DFT results

VO(NO3)(H2O)4⁺ (aq), octahedral, doublet, ligand bound by 1 O; ligand, in any protonation state: nitrate / B3LYP-D4/C-PCM with 12 explicit outer waters / average V–O(ligand) bond length: 2.040 Å / V–oxo bond length (avg.): 1.592 Å / d_avg(V–OH₂): 2.087 Å / number of hydrogen bonds accepted from the solute by outer-shell water molecules: 7 / hydrogen-bond number NHB (donor: outer waters, acceptor: solute): 3